Compound	Space group	Case	Theory	Remark	Result
silicon	Fd-3m	ordered alloy with carbon at a site fraction x = 1/32 on the silicon sublattice, neutral Si31C cell of symmetry I-43m, in shear on (111) along [11-2], other stresses relaxed	PBEsol	not checked against measurements; earlier instabilities weren't tested	ideal shear strength (ISS) taken as the first peak in true stress 6.57 GPa; engineering shear strain γ at the ideal shear strength 26.5 %; Δτ_ideal/τ_ideal(pure host) -1.9 %
aluminum nitride	P6_3mc	wurtzite structure, in shear on (11-20) along [0001], other stresses relaxed	RPBE	the same calculation in r2SCAN missed its lab check; in r2SCAN an instability sets in before the peak	ideal shear strength (ISS) taken as the first peak in true stress 25.6 GPa
gallium(III) nitride	P6_3mc	wurtzite structure, in shear on (0001) along [1-100], other stresses relaxed	r2SCAN	this method missed its lab check	ideal shear strength (ISS) taken as the first peak in true stress 21.4 GPa; τ_ideal/G 0.221
indium(III) phosphide	F-43m	in shear on (110) along [1-10], other stresses relaxed	HSE06 on r²SCAN geometries	the same calculation in r2SCAN missed its lab check; another distortion may set in much earlier	theoretical strength in shear τth (estimated at the strain of the r²SCAN stress peak) 6.48 GPa